{"formula": "Sm₆OsO₁₂", "sg": "R3̄", "xc": "r²SCAN", "remark": "4f levels left out", "calculated band gap [eV]": 0.25}